Ca7MgC16 (space group Fmmm, no. 69) was studied in r²SCAN0 (remark: doubtful: it includes the strain energy of another functional's geometry), where its energy of mixing from MgC2 and CaC2 in the P42/mnm structure equals 7.345 meV/atom.
Within GGA-PBEsol, Ca3Mg5C16 (space group Fmmm) (remark: doubtful: the cell and its end members may not have kept one structure) is found to have an energy of mixing from MgC2 and CaC2 in the P42/mnm structure of 14.70 meV/atom.